Computed values

* Ba-Ir-Ni compound BaIr2Ni (R3m): DFT (PBEsol) bulk modulus B 109 GPa